{"compound": "B interstitial at the (111) twin boundary of MnP-type NiSi", "system": "segregant areal density 2.63 nm^-2", "method": "PBEsol + Landauer transport", "remark": "the same calculation in r2SCAN missed its lab check on pure metals' clean boundaries; may not be converged", "specific resistance added to the clean boundary's [fΩ m²]": 0.12, "specific resistance [fΩ m²]": 1.59, "mean electron reflection probability [%]": 49.6, "Landauer conductance per area [×10¹⁵ S/m²]": 0.3129}
{"compound": "niobium trialuminide", "space_group": "I4/mmm", "system": "Ta impurity, Δμi ≤ 0 and vacancy E_f ≥ 0 as the only bounds on the rich limits, no limits from other compounds", "method": "RPBE on r2SCAN geometries", "remark": "the same calculation in r2SCAN missed its lab check; this route is in doubt", "equilibrium activation energy of diffusion by Al vacancies, from its most stable site (Nb-rich) [eV]": 2.65, "equilibrium activation energy of diffusion by Al vacancies, from its most stable site (Al-rich) [eV]": 5.43}
{"compound": "PbZrO3", "space_group": "Pbam", "system": "S on O's site, on the 4f site with 2 Zr neighbours at a mean 2.05 Å", "method": "HSE", "distance from the S atom to its nearest neighbour, O (charge +6) [Å]": 1.54, "displacement of the S atom from the lattice site (charge +6) [Å]": 2.06, "distance from the S atom to its nearest neighbour, Zr (charge 0) [Å]": 2.45, "displacement of the S atom from the lattice site (charge 0) [Å]": 0.05, "distance from the S atom to its nearest neighbour, Zr (charge -2) [Å]": 2.48, "displacement of the S atom from the lattice site (charge -2) [Å]": 0.17}
{"compound": "bare, unpassivated (001) surface of the monoclinic polymorph of HfO2", "system": "surface Hf atom (bonded to 6 O; 0.9 Å below the adsorbate-free surface's top heavy atom) beside intact adsorbed BCl3, adsorption density 0.95 nm⁻²", "method": "HSE06 ΔSCF on r2SCAN+rVV10 geometries", "remark": "its lab check passed, but had no case like this; the surface is metastable, as it has a lower form; its calibration, in a metal, may not carry over; at best metastable, as a reacted form is lower; a bond of the surface opens; less sure for a transition metal in a compound", "core-level Hf 4f7/2 binding energy (from the vacuum level of the adsorbate-free surface, calibrated to one measured line) [eV]": 22.09}